compound & symmetry & functional & states at the Fermi level [per eV per atom] \\
\hline
Ca2ZnGa7 & P-4m2, no. 115 & r2SCAN & 0.21 \\